formula, case, functional, remark, result
SiO₂ glass of ordinary density modelled by the bond-switching method, "reaction Si-O + HF → Si-F + H-O of one molecule with one Si-O bond, at one 1.62 Å bond picked as typical, with the attacked Si bonded to 4 O, and the leaving O to 2 Si at an angle of 157° to the bond", transition-state theory on r2SCAN+rVV10, not checked against measurements; the glass is a bond-switching model; no tunnelling or back reaction, base-10 logarithm of the ZPE-inclusive rate prefactor in s⁻¹ at 900 °C 12.0
reaction Me-amd* → CH3NC(CH3)NCH2* + H* on Ni/Si-terminated NiSi(111), "Me-amd: N,N'-dimethylacetamidinate", RPBE//rev-vdW-DF2, -, "intrinsic activation energy of the surface step, from the adsorbed reactant 1.58 eV"
"reconstructed, F-bearing fluorinated monoclinic HfO₂(1̄11) after substitution of F for O (0.8 O sites per nm², 2 F per site)", 1.31 nm² cell, r2SCAN+rVV10, "a rebuilt layer, which a real surface needn't reach; from a provisional projection", "average ICOHP per intact back bond to F or O prior to modification, for surface Hf subsequently coordinated by 1 added F -4.14 eV; ICOHP averaged over the intact back bonds from surface Hf carrying 1 added F to its F and O neighbors, after modification -4.22 eV"
reactant complex of the gas-phase oxidative addition Rh(C2H4)(acac) + Si2H6 → Rh(C2H4)(SiH3)2(acac), singlet; acac: acetylacetonate, r2SCAN-D4//ωB97X-D3(BJ), not checked against measurements, ΔH(298 K) relative to separated reactants -187.8 kJ mol⁻¹